Relaxed structures from a DFT study of the reaction Si-CH3 + HBr → Si-Br + CH4 of one molecule with one Si-CH3 bond in porous organosilicate glass (SiCOH) with two methyl groups to three Si (modelled as Si27C18O45H54)

They can include metastable forms, forms that only their symmetry keeps from distorting, and reference structures, such as a clean host or a free molecule. Many lattices were held, and may come from another functional. Learned potentials proposed many of the starting structures, and made any amorphous part.

A cell of the film after the reaction, with the volatile product taken out (1 Br, 17 C, 51 H, 45 O and 27 Si atoms), relaxed in r2SCAN+rVV10:
141
Lattice="13.2797 -0.2623 0.3669 -0.2554 13.3476 0.0317 0.3638 0.0324 12.6453" pbc="T T T"
Si 6.58 3.124 0.196
O 10.1 1.434 0.308
O 8.17 3.219 0.429
O 3.285 0.306 0.501
O 4.113 6.355 0.53
O 4.958 8.827 0.544
Si 3.636 7.895 0.633
O 6.639 10.824 0.641
Si 11.883 4.541 0.915
Si 7.358 12.201 1.049
Si 12.015 12.196 1.009
O 11.572 8.232 1.111
Si 9.461 2.612 1.199
H 1.271 2.369 1.358
O 10.547 3.769 1.425
O 6.49 -0.095 1.525
O 5.876 2.455 1.488
H 12.451 1.185 1.642
H 2.824 3.128 1.719
H 0.526 5.838 1.659
O 11.982 10.767 1.759
Si 2.961 0.721 2.039
C 2.122 2.351 2.044
O 2.867 8.091 2.027
O 0.473 9.157 2.021
C 12.297 0.24 2.171
Si 12.187 9.239 2.213
O 8.424 11.921 2.228
Si 5.89 1.122 2.406
C 12.891 5.071 2.358
O 9.029 2.011 2.626
H 11.334 0.305 2.688
O 1.845 12.904 2.798
H 13.089 0.112 2.912
O 4.381 0.797 2.851
Si 1.802 8.928 2.924
H 1.767 2.615 3.046
H 13.184 4.215 2.973
H 12.323 5.769 2.983
O 2.474 10.37 3.27
O 11.412 8.996 3.612
O 6.766 1.34 3.745
Si 8.491 11.842 3.858
Si 8.374 1.492 4.017
Si 1.979 11.76 3.953
H 6.068 11.65 4.15
H 1.012 7 4.221
H 6.834 10.062 4.218
O 9.789 10.977 4.258
O 8.966 0.019 4.374
C 1.412 7.991 4.457
C 6.941 11.107 4.527
O 0.48 11.519 4.528
H 11.628 -0.178 4.799
H 8.767 8.043 4.834
Si 10.591 9.684 4.833
H 4.163 12.315 4.939
H 8.338 3.67 5.109
H 2.307 7.858 5.074
H 0.663 8.527 5.05
C 3.131 12.267 5.293
C 8.708 2.675 5.373
H 9.784 2.75 5.558
C 9.459 8.445 5.581
H 6.911 11.148 5.621
H 2.875 13.259 5.677
C 11.795 13.099 5.833
H 12.739 0.593 5.943
H 10.03 7.608 5.994
O 11.627 10.229 5.966
Si 12.656 11.488 6.064
H 3.08 11.558 6.125
H 8.223 2.369 6.304
H 8.872 8.885 6.393
H 11.233 -0.139 6.518
O 0.121 11.691 7.148
H 1.809 1.153 7.33
H 11.566 2.693 7.82
H 10.105 1.695 7.895
H 2.963 3.628 7.949
H 2.902 -0.001 8.121
C 1.94 0.511 8.209
H 4.412 4.52 8.417
Si 0.276 12.688 8.424
C 10.841 2.235 8.499
H 0.24 4.546 8.544
Br 6.704 1.098 8.65
C 3.383 4.291 8.713
H 2.812 5.224 8.699
O 12.418 -0.097 8.892
H 1.069 8.836 8.864
H 10.306 3.032 9.025
H 1.987 1.151 9.096
H 2.275 7.557 9.107
H 2.765 9.257 9.112
C 1.974 8.563 9.418
Si 11.633 1.076 9.685
O 0.477 11.762 9.746
H 6.141 5.811 9.8
C 13.21 4.538 9.93
H 12.144 4.786 9.909
H 0.468 5.702 9.874
H 4.917 7.054 10.118
H 11.373 7.528 10.093
H 5.246 9.695 10.15
O 4.266 2.137 10.315
H 6.324 11.099 10.284
Si 3.337 3.476 10.366
H 6.959 9.469 10.539
O 10.465 0.379 10.58
Si 5.673 1.403 10.572
C 5.714 6.458 10.574
O 12.701 1.823 10.665
Si 0.25 3.412 10.739
C 6.092 10.115 10.704
O 1.833 3.023 10.76
H 11.515 9.137 10.824
H 6.502 7.141 10.904
C 11.221 8.099 11.015
O 2.688 12.288 11.052
O 5.376 -0.051 11.198
H 10.151 8.094 11.248
Si 1.686 8.655 11.235
Si 1.184 11.696 11.193
O 6.648 2.264 11.518
O 3.928 4.436 11.532
O 0.512 7.631 11.695
O 1.22 10.153 11.665
Si 5.099 5.463 11.998
O 3.055 8.273 12.009
Si 10.255 0.079 12.148
Si 3.893 12.637 12.07
O 0.404 12.553 12.31
Si 12.192 7.396 12.408
O 8.498 12.864 12.421
Si 5.708 10.275 12.498
O 13.098 3.556 12.616
O 6.342 4.629 12.63
O 11.76 5.852 12.678
O 4.442 11.278 12.741
O 11.066 12.332 12.692

A cell of the film after the reaction, with the volatile product taken out (1 Br, 17 C, 51 H, 45 O and 27 Si atoms), relaxed in r2SCAN+rVV10:
141
Lattice="13.2797 -0.2623 0.3669 -0.2554 13.3476 0.0317 0.3638 0.0324 12.6453" pbc="T T T"
Si 6.574 3.125 0.195
O 10.079 1.433 0.312
O 8.162 3.232 0.431
O 3.287 0.292 0.497
O 4.106 6.348 0.549
O 4.967 8.819 0.573
Si 3.64 7.892 0.657
O 6.638 10.824 0.677
Si 11.881 4.541 0.902
Si 12.01 12.196 0.998
O 11.59 8.216 1.12
Si 7.358 12.21 1.053
Si 9.452 2.619 1.199
H 1.293 2.372 1.304
O 10.545 3.771 1.415
O 6.491 -0.08 1.515
O 5.87 2.468 1.492
H 12.441 1.184 1.642
H 0.528 5.833 1.644
H 2.834 3.128 1.716
O 11.964 10.763 1.739
Si 2.96 0.72 2.03
C 2.122 2.352 2.017
O 2.864 8.092 2.047
O 0.478 9.182 2.03
C 12.292 0.235 2.166
Si 12.189 9.243 2.211
O 8.431 11.954 2.231
C 12.891 5.071 2.344
Si 5.886 1.13 2.404
O 9.023 2.028 2.633
H 11.329 0.293 2.686
O 4.378 0.8 2.846
O 1.843 12.908 2.795
H 13.087 0.105 2.904
Si 1.802 8.939 2.937
H 1.736 2.612 3.008
H 13.179 4.215 2.962
H 12.326 5.773 2.968
O 2.483 10.377 3.284
O 11.411 9.007 3.609
O 6.761 1.342 3.745
Si 8.496 11.862 3.86
Si 8.366 1.506 4.022
Si 1.982 11.77 3.956
H 0.984 7.021 4.23
H 6.837 10.08 4.189
H 6.074 11.67 4.158
O 9.794 10.996 4.256
O 8.968 0.037 4.385
C 1.397 8.006 4.469
C 6.947 11.118 4.521
O 0.482 11.528 4.529
H 11.635 -0.163 4.805
H 8.761 8.062 4.827
Si 10.589 9.698 4.829
H 4.164 12.321 4.944
H 8.308 3.685 5.11
H 2.29 7.859 5.086
H 0.655 8.551 5.063
C 3.131 12.287 5.295
C 8.685 2.693 5.378
H 9.759 2.779 5.57
C 9.454 8.461 5.574
H 6.92 11.136 5.615
H 2.883 13.285 5.665
C 11.8 13.108 5.839
H 12.744 0.601 5.957
H 10.022 7.621 5.986
O 11.626 10.238 5.962
Si 12.658 11.494 6.065
H 3.071 11.588 6.136
H 8.197 2.386 6.307
H 8.868 8.901 6.387
H 11.236 -0.133 6.523
O 0.122 11.689 7.148
H 1.804 1.159 7.358
H 11.571 2.668 7.788
H 10.112 1.668 7.865
H 2.976 3.613 7.95
H 2.897 -0.014 8.119
C 1.938 0.501 8.224
H 4.433 4.489 8.419
Si 0.273 12.678 8.431
C 10.841 2.217 8.468
H 0.242 4.551 8.534
Br 6.691 1.093 8.651
C 3.4 4.276 8.711
H 2.841 5.216 8.688
O 12.412 -0.112 8.904
H 1.1 8.81 8.87
H 10.302 3.02 8.98
H 1.997 1.124 9.122
H 2.319 7.547 9.126
H 2.789 9.253 9.13
C 2.004 8.55 9.431
Si 11.626 1.074 9.675
O 0.476 11.745 9.747
H 6.125 5.839 9.81
C 13.213 4.543 9.92
H 12.149 4.798 9.899
H 0.477 5.704 9.865
H 4.868 7.051 10.122
H 11.409 7.56 10.089
H 5.297 9.68 10.165
O 4.266 2.134 10.338
H 6.361 11.091 10.32
Si 3.334 3.471 10.368
O 10.45 0.395 10.574
Si 5.672 1.393 10.58
C 5.677 6.474 10.581
H 7.006 9.467 10.582
O 12.691 1.83 10.65
O 1.827 3.017 10.747
Si 0.245 3.413 10.726
C 6.13 10.105 10.734
H 11.575 9.159 10.836
H 6.444 7.177 10.917
C 11.261 8.124 11.016
O 2.689 12.268 11.052
O 5.375 -0.067 11.194
H 10.191 8.136 11.242
Si 1.701 8.646 11.246
Si 1.183 11.682 11.194
O 6.653 2.245 11.527
O 3.902 4.442 11.537
O 0.534 7.614 11.706
O 1.216 10.14 11.668
Si 5.078 5.465 12.001
O 3.069 8.279 12.029
Si 10.245 0.083 12.14
Si 3.895 12.62 12.069
O 0.406 12.547 12.307
Si 12.211 7.394 12.408
O 8.494 12.851 12.412
Si 5.72 10.263 12.522
O 13.095 3.555 12.604
O 6.329 4.624 12.608
O 11.762 5.852 12.663
O 4.446 11.263 12.741
O 11.069 12.343 12.673

A cell of the film after the gas was taken out (18 C, 54 H, 45 O and 27 Si atoms), relaxed in r2SCAN+rVV10:
144
Lattice="13.2797 -0.2623 0.3669 -0.2554 13.3476 0.0317 0.3638 0.0324 12.6453" pbc="T T T"
Si 6.676 3.309 0.293
O 10.162 1.59 0.421
O 3.395 0.498 0.527
O 8.268 3.411 0.54
O 4.215 6.535 0.608
O 5.038 9.021 0.645
Si 3.729 8.07 0.711
O 6.724 11.012 0.698
Si 12.01 4.683 0.981
Si 12.101 12.358 1.022
Si 7.45 12.392 1.081
O 11.684 8.36 1.158
Si 9.554 2.792 1.302
H 1.358 2.518 1.409
O 10.669 3.927 1.501
O 6.601 0.112 1.559
O 5.974 2.661 1.6
H 12.544 1.332 1.71
H 0.654 5.99 1.715
O 12.031 10.914 1.743
H 2.9 3.29 1.783
Si 3.061 0.88 2.069
C 2.206 2.502 2.099
O 2.94 8.253 2.097
O 0.571 9.369 2.054
C 12.383 0.374 2.216
Si 12.278 9.405 2.236
O 8.531 12.123 2.252
C 13.018 5.228 2.419
Si 5.983 1.299 2.469
H 11.419 0.431 2.731
O 9.129 2.224 2.748
H 0.03 4.641 2.677
O 1.952 13.046 2.809
O 4.474 0.952 2.897
H 13.173 0.223 2.954
H 12.449 5.933 3.035
Si 1.875 9.098 2.983
H 1.846 2.749 3.102
O 2.563 10.524 3.363
O 11.513 9.168 3.642
O 6.852 1.48 3.82
Si 8.582 12.007 3.88
Si 2.069 11.936 3.997
Si 8.455 1.647 4.106
H 1.038 7.165 4.244
H 6.918 10.224 4.168
H 6.154 11.814 4.159
O 9.874 11.134 4.277
O 9.059 0.17 4.43
C 1.437 8.152 4.498
C 7.026 11.256 4.518
O 0.563 11.726 4.568
H 11.684 0.013 4.864
H 8.876 8.196 4.868
Si 10.685 9.852 4.86
H 4.247 12.485 5.001
H 2.316 8.01 5.135
H 0.677 8.689 5.076
H 8.319 3.766 5.311
C 3.21 12.464 5.341
C 8.748 2.78 5.514
C 9.567 8.604 5.612
H 6.993 11.253 5.612
H 3.218 0.121 5.665
H 9.819 2.905 5.693
C 12.122 -0.064 5.86
H 12.811 0.779 5.997
H 10.147 7.772 6.023
O 11.713 10.412 5.992
Si 12.736 11.674 6.104
H 3.132 11.774 6.188
H 8.292 2.39 6.429
H 8.979 9.037 6.427
H 11.316 0.039 6.59
O 0.195 11.869 7.191
H 1.849 1.346 7.384
H 10.271 1.916 7.92
H 11.76 2.867 7.863
H 3.034 3.879 8.039
H 2.959 0.189 8.147
C 1.996 0.697 8.254
H 6.247 0.811 8.283
C 11.01 2.439 8.534
H 4.481 4.775 8.504
Si 0.35 12.853 8.477
H 7.057 2.356 8.601
H 0.372 4.712 8.633
C 3.464 4.52 8.816
H 2.882 5.446 8.847
H 1.219 9 8.906
O 12.48 0.044 8.978
C 6.805 1.381 9.031
H 10.494 3.259 9.043
H 2.057 1.326 9.148
H 7.743 0.856 9.242
H 2.426 7.727 9.164
H 2.91 9.429 9.176
C 2.117 8.731 9.471
Si 11.743 1.265 9.746
O 0.584 11.917 9.784
H 6.239 5.955 9.884
C 13.348 4.694 10.024
H 12.283 4.946 10.012
H 0.611 5.853 9.973
H 11.483 7.655 10.139
H 5.005 7.194 10.177
H 5.341 9.792 10.237
O 4.427 2.341 10.318
H 6.389 11.222 10.332
Si 3.467 3.642 10.441
O 10.527 0.643 10.635
Si 5.845 1.59 10.582
C 5.805 6.612 10.645
H 7.06 9.613 10.63
O 12.831 1.975 10.728
O 1.968 3.158 10.836
Si 0.388 3.555 10.818
C 6.179 10.244 10.778
H 11.595 9.264 10.872
H 6.588 7.305 10.965
C 11.321 8.22 11.062
O 2.791 12.473 11.083
O 5.484 0.132 11.211
Si 1.295 11.866 11.232
H 10.252 8.193 11.297
Si 1.805 8.825 11.284
O 6.747 2.441 11.632
O 4.035 4.589 11.633
O 0.628 7.798 11.73
O 1.337 10.324 11.706
Si 5.199 5.631 12.084
O 3.163 8.444 12.076
Si 4.008 12.834 12.089
Si 10.336 0.276 12.195
O 0.505 12.718 12.346
O 8.587 13.029 12.437
Si 12.31 7.534 12.451
Si 5.791 10.452 12.566
O 13.223 3.682 12.696
O 6.451 4.82 12.724
O 11.901 5.985 12.723
O 11.17 12.528 12.683
O 4.534 11.47 12.776

A cell of the film with the gas or its products, at a minimum along the reaction's path (1 Br, 18 C, 55 H, 45 O and 27 Si atoms), relaxed in r2SCAN+rVV10:
146
Lattice="13.1147 -0.3886 -0.0922 -0.3884 13.3201 0.3641 -0.1153 0.3827 12.5071" pbc="T T T"
C 11.539 3.332 0.036
O 3.079 1.036 0.19
H 5.603 12.542 0.329
O 9.367 12.944 0.33
C 10.455 10.295 0.394
H 11.395 9.737 0.465
Si 10.753 12.113 0.468
O 0.846 5.114 0.675
Si 2.021 11.057 0.7
Si 7.909 13.013 1.045
H 11.457 2.99 1.074
O 8.034 1.223 1.168
Si 2.29 5.682 1.155
H 9.809 9.98 1.222
O 1.696 9.605 1.302
H 8.17 4.299 1.518
H 3.44 3.576 1.647
H 6.462 3.832 1.556
Si 3.108 0.367 1.653
O 2.478 12.084 1.868
O 11.481 12.516 1.873
O 2 7.057 1.954
C 7.398 3.813 2.122
C 3.178 4.474 2.217
O 4.552 0.617 2.313
O 7.951 12.03 2.349
H 4.498 8.818 2.362
Si 7.882 2.09 2.532
Si 2.079 8.569 2.497
O 1.976 1.057 2.574
H 4.103 4.901 2.618
H 6.726 9.237 2.769
H 7.258 4.407 3.031
H 2.544 4.16 3.053
C 3.754 8.937 3.158
O 12.618 10.57 3.216
O 9.288 2.048 3.347
Si 11.793 11.963 3.352
Si 5.555 0.318 3.548
O 6.759 1.386 3.492
H 3.831 9.964 3.532
O 0.917 8.728 3.627
H 8.212 9.269 3.728
C 7.181 9.638 3.677
Si 7.216 11.472 3.69
O 5.716 12.12 3.763
Si 1.198 1.097 3.988
H 11.319 6.309 3.955
H 4.028 8.255 3.97
O 10.445 11.683 4.187
O 12.653 13.042 4.188
O 0.678 2.591 4.326
Si 0.201 9.966 4.377
H 6.638 9.246 4.542
H 9.87 6.996 4.715
O 11.285 2.817 4.848
Si 9.876 2.013 4.863
C 10.825 6.499 4.913
O 4.801 0.499 4.958
H 2.707 6.169 4.952
O 8.005 11.992 5.017
O 2.174 0.633 5.181
O 1.314 10.823 5.186
O 10.194 0.485 5.314
O 12.206 8.977 5.29
Si 12.8 2.75 5.423
H 10.624 5.528 5.375
Si 9.558 12.219 5.448
H 8.495 3.832 5.777
O 0.106 4.665 5.848
H 3.051 4.755 5.949
Si 3.546 0.262 5.954
H 7.743 2.252 6.049
C 8.697 2.79 6.047
C 2.682 5.786 5.978
Si 11.887 7.54 5.99
H 2.418 8.436 6.284
O 0.213 7.224 6.399
Si 0.957 5.795 6.626
H 3.372 6.376 6.587
H 12.7 0.649 6.725
H 3.934 9.275 6.651
Si 2.008 10.797 6.656
O 3.085 12.009 6.728
C 12.928 1.699 6.934
C 2.877 9.193 6.924
H 9.828 10.23 6.861
C 9.991 11.305 6.981
H 9.098 2.778 7.065
H 3.714 2.352 7.242
H 11.05 11.45 7.222
O 11.139 7.862 7.398
C 3.751 1.281 7.467
H 0.821 2.134 7.452
H 12.231 2.046 7.705
O 0.813 11.053 7.736
H 9.399 11.657 7.833
H 4.715 1.075 7.943
H 2.805 8.836 7.956
H 2.96 1.059 8.192
O 0.959 5.489 8.23
H 4.697 10.246 8.85
H 4.667 7.237 9.019
Si 11.473 7.958 8.987
O 12.404 9.254 9.281
Si 0.422 10.772 9.276
H 4.329 11.902 9.339
H 4.251 5.57 9.441
O 12.293 6.622 9.416
H 2.537 3.522 9.61
Si 0.52 6.135 9.65
H 9.26 7.21 9.711
H 9.357 8.976 9.685
C 4.546 10.898 9.715
C 4.498 6.551 9.857
C 9.907 8.064 9.936
O -0.141 12.137 9.936
H 3.933 2.519 10.067
O 1.748 10.286 10.059
O 1.711 7.099 10.19
H 5.484 10.942 10.275
H 5.439 6.462 10.409
C 3.099 3.11 10.455
O 1.273 0.929 10.716
O 0.245 4.914 10.659
Si 3.188 10.305 10.796
Si 3.15 7.189 10.937
H 3.517 3.943 11.031
H 10.098 8.069 11.013
H 6.865 0.183 11.119
O 3.477 8.764 11.289
Si -0.054 12.956 11.327
Si 2.026 2.108 11.555
O 11.589 12.992 11.741
H 10.979 2.946 11.904
H 5.2 8.738 12.044
H 9.844 10.405 11.964
O 3.098 11.266 12.111
H 6.652 11.837 12.069
Si 0.065 4.389 12.196
O 0.911 3.005 12.312
O 3.093 6.383 12.342
H 10.837 4.633 12.44
C 6.481 12.873 12.378
Br 6.582 8.687 12.473
O 0.583 12.007 12.479

A cell of the film with the gas or its products, at a minimum along the reaction's path (1 Br, 18 C, 55 H, 45 O and 27 Si atoms), relaxed in r2SCAN+rVV10:
146
Lattice="13.1147 -0.3886 -0.0922 -0.3884 13.3201 0.3641 -0.1153 0.3827 12.5071" pbc="T T T"
H 11.322 9.802 0.203
O 0.611 4.948 0.514
Si 1.933 11.056 0.512
Si 7.891 13.081 0.816
O 7.947 1.281 0.924
H 11.308 2.692 0.857
Si 2.024 5.602 0.962
H 9.753 10.064 0.986
O 1.531 9.631 1.145
H 7.856 4.349 1.305
Si 3.05 0.368 1.437
H 6.188 3.753 1.38
O 1.619 7.034 1.616
H 3.255 3.618 1.69
O 2.356 12.096 1.675
O 11.482 12.548 1.656
C 7.137 3.803 1.924
O 4.509 0.575 2.082
O 7.945 12.112 2.128
C 2.938 4.556 2.16
Si 1.796 8.486 2.237
Si 7.756 2.116 2.305
H 6.761 9.288 2.335
O 1.948 1.097 2.363
H 3.831 5.072 2.528
H 6.973 4.378 2.84
H 2.3 4.298 3.011
Br 3.849 8.697 3.034
O 12.525 10.557 3.018
O 9.176 2.166 3.094
Si 11.754 11.982 3.138
Si 5.504 0.251 3.317
O 6.709 1.323 3.28
H 8.268 9.294 3.271
C 7.223 9.628 3.266
O 0.74 8.678 3.437
Si 7.197 11.458 3.419
O 5.683 12.064 3.501
Si 1.16 1.121 3.771
H 11.13 6.29 3.898
O 10.39 11.739 3.953
O 12.642 13.03 3.982
O 0.596 2.605 4.075
H 6.713 9.143 4.103
Si 0.085 9.956 4.195
Si 9.776 2.083 4.604
O 11.206 2.849 4.581
O 4.747 0.402 4.726
H 9.719 7.024 4.69
O 7.95 11.915 4.79
C 10.675 6.519 4.867
O 10.044 0.538 5.027
O 2.137 0.696 4.977
H 2.788 6.24 5.038
O 1.239 10.775 4.972
O 12.088 8.991 5.117
Si 12.722 2.807 5.15
Si 9.487 12.256 5.209
H 10.477 5.566 5.366
O 0.042 4.735 5.504
H 8.445 3.921 5.56
Si 3.493 0.248 5.742
H 7.665 2.351 5.818
C 8.629 2.871 5.812
Si 11.79 7.577 5.872
H 2.96 4.756 5.981
C 2.607 5.794 6.022
H 2.425 8.429 6.088
O 0.118 7.25 6.252
H 12.614 0.757 6.527
Si 0.817 5.792 6.452
H 3.88 9.316 6.549
Si 1.913 10.774 6.455
O 2.957 12.011 6.543
C 12.855 1.812 6.699
H 6.312 8.204 6.706
H 7.044 9.834 6.671
H 9.883 10.327 6.674
H 9.04 2.836 6.826
H 3.214 6.328 6.757
H 8.083 8.39 6.802
C 2.812 9.196 6.76
C 9.972 11.414 6.766
H 3.801 2.341 7.007
H 11.017 11.638 7.01
C 7.124 8.827 7.087
C 3.762 1.273 7.241
H 0.753 2.249 7.204
O 11.094 7.947 7.294
H 12.172 2.194 7.466
O 0.675 11.011 7.497
H 9.35 11.745 7.605
H 4.705 1.002 7.728
H 2.691 8.832 7.786
H 2.952 1.109 7.96
O 0.625 5.356 8.014
H 7.063 8.877 8.176
H 4.694 10.038 8.793
Si 11.438 7.982 8.884
H 4.564 7.285 8.954
Si 0.397 10.782 9.07
O 12.49 9.175 9.203
O 12.124 6.57 9.299
H 2.444 3.549 9.416
H 4.314 5.59 9.39
Si 0.315 6.015 9.461
H 4.713 11.662 9.489
H 9.172 7.414 9.598
H 9.411 9.168 9.561
C 4.659 10.596 9.733
O -0.251 12.125 9.704
H 3.868 2.576 9.844
C 4.418 6.6 9.796
C 9.881 8.216 9.826
O 1.81 10.471 9.777
O 1.583 6.911 9.922
C 3.02 3.134 10.251
H 5.549 10.337 10.314
H 5.327 6.629 10.406
O 1.285 0.88 10.451
O 0.026 4.804 10.478
Si 3.131 10.22 10.68
H 3.414 3.963 10.847
Si 2.95 7.112 10.784
H 6.851 0.224 10.888
H 10.069 8.212 10.904
Si -0.097 12.953 11.084
O 3.098 8.678 11.188
Si 1.978 2.074 11.323
O 11.575 13.057 11.523
H 10.845 2.689 11.674
H 9.766 10.514 11.727
H 6.742 11.877 11.776
Si -0.12 4.227 11.998
O 3.044 11.204 11.984
O 0.806 2.893 12.08
C 6.506 12.886 12.126
O 2.843 6.242 12.154
O 0.522 11.987 12.232
O 9.64 0.118 12.276
C 11.258 3.454 12.339
H 10.63 4.347 12.268
O 2.922 1.406 12.473
H 5.509 12.86 12.58
C 10.277 10.763 12.662
Si 10.619 12.572 12.757

A cell of the film after the reaction, with the volatile product taken out (1 Br, 17 C, 51 H, 45 O and 27 Si atoms), relaxed in r2SCAN+rVV10:
141
Lattice="13.1147 -0.3886 -0.0922 -0.3884 13.3201 0.3641 -0.1153 0.3827 12.5071" pbc="T T T"
H 11.318 9.805 0.204
O 0.608 4.946 0.515
Si 1.932 11.057 0.513
Si 7.892 13.087 0.812
O 7.948 1.287 0.922
H 11.306 2.69 0.858
Si 2.02 5.6 0.965
H 9.749 10.069 0.986
O 1.526 9.631 1.142
H 7.855 4.353 1.302
Si 3.049 0.368 1.436
H 6.188 3.755 1.377
O 1.611 7.034 1.615
H 3.252 3.619 1.696
O 2.355 12.096 1.676
O 11.485 12.551 1.653
C 7.137 3.806 1.921
O 4.507 0.579 2.081
O 7.944 12.115 2.12
C 2.934 4.556 2.165
Si 1.793 8.486 2.232
Si 7.757 2.12 2.304
H 6.755 9.29 2.339
O 1.947 1.097 2.362
H 3.826 5.073 2.533
H 6.972 4.382 2.837
H 2.296 4.298 3.016
Br 3.848 8.694 3.021
O 12.526 10.559 3.017
O 9.176 2.169 3.093
Si 11.755 11.985 3.135
Si 5.504 0.255 3.314
O 6.707 1.329 3.278
H 8.266 9.3 3.267
C 7.222 9.635 3.266
O 0.741 8.68 3.436
Si 7.197 11.465 3.414
O 5.682 12.068 3.495
Si 1.16 1.122 3.771
H 11.138 6.286 3.899
O 10.39 11.743 3.95
O 12.643 13.031 3.981
O 0.596 2.605 4.075
H 6.714 9.152 4.106
Si 0.085 9.958 4.194
Si 9.777 2.085 4.603
O 11.207 2.85 4.581
O 4.747 0.403 4.725
H 9.727 7.02 4.691
O 7.952 11.924 4.783
C 10.682 6.516 4.868
O 10.047 0.541 5.026
O 2.138 0.696 4.976
H 2.79 6.237 5.039
O 1.24 10.776 4.972
O 12.09 8.99 5.116
Si 12.722 2.805 5.151
Si 9.487 12.26 5.206
H 10.485 5.563 5.369
O 0.043 4.732 5.508
H 8.445 3.921 5.558
Si 3.494 0.249 5.741
H 7.666 2.351 5.817
C 8.629 2.872 5.811
Si 11.796 7.575 5.873
H 2.961 4.752 5.981
C 2.609 5.79 6.023
H 2.423 8.427 6.087
O 0.124 7.25 6.251
H 12.613 0.754 6.525
Si 0.82 5.79 6.454
H 3.88 9.311 6.547
Si 1.914 10.774 6.455
O 2.957 12.012 6.542
C 12.854 1.808 6.699
H 9.876 10.327 6.669
H 9.04 2.837 6.825
H 3.217 6.324 6.758
C 2.812 9.194 6.759
C 9.968 11.414 6.762
H 3.803 2.341 7.005
H 11.014 11.633 7.008
C 3.763 1.273 7.24
H 0.752 2.245 7.204
O 11.104 7.946 7.296
H 12.171 2.19 7.466
O 0.678 11.008 7.498
H 9.349 11.749 7.6
H 4.705 1.001 7.728
H 2.69 8.832 7.784
H 2.952 1.111 7.959
O 0.627 5.356 8.017
H 4.698 10.036 8.802
Si 11.441 7.98 8.886
H 4.56 7.275 8.959
Si 0.401 10.778 9.072
O 12.495 9.171 9.207
O 12.124 6.566 9.304
H 2.443 3.55 9.417
H 4.31 5.581 9.4
Si 0.315 6.012 9.464
H 4.715 11.659 9.498
H 9.176 7.409 9.597
H 9.411 9.164 9.559
C 4.663 10.594 9.742
O -0.247 12.123 9.704
H 3.866 2.576 9.845
C 4.416 6.592 9.804
C 9.882 8.213 9.825
O 1.814 10.468 9.778
O 1.583 6.909 9.927
C 3.018 3.134 10.251
H 5.552 10.335 10.325
O 1.283 0.88 10.449
H 5.324 6.621 10.414
O 0.026 4.8 10.479
Si 3.133 10.217 10.684
H 3.412 3.963 10.849
Si 2.948 7.109 10.79
H 6.852 0.233 10.882
H 10.066 8.211 10.903
Si -0.097 12.953 11.082
O 3.098 8.675 11.193
Si 1.976 2.073 11.323
O 11.573 13.055 11.518
H 10.844 2.687 11.675
H 9.764 10.517 11.727
H 6.742 11.886 11.77
Si -0.121 4.224 11.999
O 3.044 11.203 11.986
O 0.804 2.891 12.081
C 6.506 12.896 12.121
O 2.842 6.239 12.16
O 0.521 11.988 12.232
O 9.642 0.124 12.273
C 11.257 3.452 12.339
H 10.628 4.346 12.269
O 2.921 1.404 12.472
H 5.509 12.869 12.574
C 10.274 10.766 12.662
Si 10.618 12.575 12.755
